Task: estimate the r2SCAN+rVV10 result for the reaction Al(py)2* + 3 F* → Al vacancy + AlF3(py)2(g) (py = pyridine) at a top Al atom (originally bonded to 5 F) on five-coordinate site of α-AlF3(01-12) (1.92 nm² surface cell) (remark: not checked against measurements; a state may be metastable).
Answer: desorption energy of the etching product 4.29 eV

Q: What does HSE06-D3(BJ)//r2SCAN+rVV10 give for the reaction AlCl3(TMEDA)* + 3 H* (on O) → Al vacancy holding 3 H + AlCl3(TMEDA)(g) (TMEDA = tetramethylethylenediamine) at a top Al atom (originally bonded to 3 O) on bare (0001) surface of α-Al2O3 (1.37 nm² surface cell) (remark: not checked against measurements; a state may be metastable)?
A: The desorption energy of the etching product is 2.71 eV.

Task: estimate the ωB97M-V//r2SCAN+rVV10 result for the reaction Hf(CO)* + 4 F* → Hf vacancy + HfF4(CO)(g) at a top Hf atom (originally bonded to already come out onto the surface, 6.3 Å from its site, and has 6 F) on fluorinated m-HfO2(-111) with 18.3 F/nm² (on a reconstructed surface, cell area 1.31 nm²) (remark: not checked against measurements; a state may be metastable; the surface has many rebuilt forms, and lower ones may exist; the surface is metastable, as it has a lower form).
Answer: desorption energy of the etching product 2.87 eV

Q: What does rev-vdW-DF2//r2SCAN+rVV10 give for the reaction Zr(CH3)4* → Zr vacancy + Zr(CH3)4(g) at a top Zr atom (originally bonded to 6 F) on β-ZrF4(-111) (1.80 nm² cell) (remark: not checked against measurements)?
A: The desorption energy of the etching product is 0.48 eV.

Q: What does ωB97M-V//r2SCAN+rVV10 give for the reaction Hf(C2H5)2* + 2 F* → Hf vacancy + HfF2(C2H5)2(g) at a top Hf atom (originally bonded to 6 F) on amorphous HfF4 (1.39 nm² cell) (remark: not checked against measurements; one site of one small amorphous model)?
A: The desorption energy of the etching product is 3.18 eV.

Task: estimate the RPBE//r2SCAN+rVV10 result for the reaction La(C2H5)3* → La vacancy + La(C2H5)3(g) at a top La atom (originally bonded to 9 F) on (0001) surface of LaF3 (1.33 nm² surface cell) (remark: not checked against measurements).
Answer: desorption energy of the etching product 0.57 eV

Task: estimate the HSE06-D3(BJ)//r2SCAN+rVV10 result for the reaction Ga(OH)2* + F* → Ga vacancy + GaF(OH)2(g) at a top Ga atom (originally bonded to 3 F and 2 O) on fluorinated beta-Ga2O3(010), 11.6 F/nm² (1.37 nm² surface cell) (remark: not checked against measurements; the surface is metastable, as it has a lower form).
Answer: desorption energy of the etching product 4.93 eV

Task: estimate the RPBE//r2SCAN+rVV10 result for the reaction ZnCl2(CH3CN)2* + 2 H* (on O) → Zn vacancy holding 2 H + ZnCl2(CH3CN)2(g) at a top Zn atom (originally bonded to 3 O) on adsorbate-free wurtzite ZnO(10-10) (1.34 nm² surface cell) (remark: not checked against measurements; a state may be metastable).
Answer: desorption energy of the etching product 1.04 eV